* CuAlTe2 (space group Pmc21), carriers: holes: HSE06 with spin-orbit coupling where it matters, at 300 K HSE06 hole DOS mass 0.43 mₑ
* ordered Mg0.4Cd0.2Zn0.4S (space group Pmm2), carriers: holes: HSE06 with spin-orbit coupling where it matters, at 300 K HSE06 hole DOS mass 1.07 mₑ
* MgAg2SiS4 (space group I-4): HSE06 with spin-orbit coupling where it matters, at 300 K HSE06 hole DOS mass 2.59 mₑ
* KV2Mo2O8(AsO4) (space group P-1), carriers: holes: HSE06 with spin-orbit coupling where it matters, at 300 K (remark: without spin-orbit coupling) HSE06 hole DOS mass 12.85 mₑ
* TlSe-type InTlS2: HSE06 with spin-orbit coupling where it matters, at 300 K HSE06 hole DOS mass 0.79 mₑ